First-principles data

[hybrid DFT (HSE06)] near-interface O vacancy in HfO₂/GaAs(110), 2.0 Å inside the amorphous HfO₂ layer from interface 1, the top (110) GaAs face, 3 Hf neighbours bonded (remark: one site in one model; a metastable level; this method missed its lab check): transition level above valence band of GaAs (-1/-2) = 0.82 eV, transition level below conduction band of GaAs (-1/-2) = 0.42 eV, transition level above valence band of amorphous HfO2 (-1/-2) = 4.29 eV, transition level below conduction band of amorphous HfO2 (-1/-2) = 1.27 eV
[HISS] H_i near the Al₂O₃/GaAs(001) interface with As termination, 2.4 Å into the GaAs from interface 2, the lower As-terminated (001) face of GaAs against Al2O3, bonded to 1 As at charge +1, bonded to 1 Ga at charge -1 (remark: one site in one model; one charge is only metastable; its depth differs with its charge; the same calculation in HSE06 missed its lab check): transition level above valence band of GaAs (+1/0) = 2.52 eV
[hybrid DFT (HSE06)] an As vacancy near the interface of pseudomorphic Al0.25Ga0.75As on GaAs(001), 2.1 Å into the Al0.25Ga0.75As from interface 1, at a site bonded to 1 Al + 3 Ga (remark: one site in one model; not converged with the cell's size; this method missed its lab check): transition level above valence band of GaAs (+1/-1) = 0.65 eV, transition level below conduction band of GaAs (+1/-1) = 0.60 eV, transition level above valence band of Al0.25Ga0.75As (+1/-1) = 0.79 eV, transition level below conduction band of Al0.25Ga0.75As (+1/-1) = 0.78 eV, transition level above valence band of GaAs (-1/-3) = 1.11 eV, transition level below conduction band of GaAs (-1/-3) = 0.14 eV
[HISS] As vacancy near the interface of In₀.₅Ga₀.₅P strained in-plane to the GaAs(001) lattice, 2.1 Å inside the GaAs layer from interface no. 1, 4-fold Ga coordination (remark: one site in one model; the defect moves or rebonds away from this site; not converged with the cell's size; the same calculation in HSE06 missed its lab check): transition level above valence band of GaAs (-1/-3) = 1.11 eV